Simulation summary

Q: What does r2SCAN+rVV10 give for Cs5AsP4Se12 (P42/m)?
A: The calculated lowest direct bandgap is 1.83 eV.

Task: estimate the r2SCAN+rVV10 result for C4H4N6O5 (P21/c).
Answer: calculated lowest direct bandgap 1.66 eV

Task: estimate the r²SCAN result for LiZr(CO3)(PO4) (P21).
Answer: calculated lowest direct bandgap 5.10 eV

Task: estimate the HSE06 result for Ca2HgUS6 (R3).
Answer: calculated lowest direct bandgap 2.44 eV, calculated band-gap energy (incl. SOC) 2.14 eV and calculated smallest same-k valence-to-conduction gap with SOC 2.17 eV